DFT results

With HSE06 ΔSCF on r2SCAN+rVV10 geometries, we obtain for a surface Zr atom (bonded to 6 O, and to N of the adsorbate; 1.7 Å below the adsorbate-free surface's top heavy atom) beside the adsorbed product of the step OH* + aniline → NHPh* + H2O on OH-terminated m-ZrO₂(1̄11) (4.5 bridging OH nm⁻²) (adsorbed at a surface density of 0.75 × 10¹⁴ per cm²) (remark: its lab check passed, but had no case like this; the product may have lower forms; less sure for a transition metal in a compound) a Zr 3d5/2 binding energy shift relative to the substrate peak of -0.35 eV.